| compound | functional | remark | reaction energy E$_{rxn}$, non-interacting separate adsorbates [eV] |
|---|---|---|---|
| CH$_{3}$CCHCCH* → CH$_{3}$CCH* + CHC* on Si-terminated NiSi$_{2}$(111) | RPBE//rev-vdW-DF2 | not checked against measurements | 1.33 |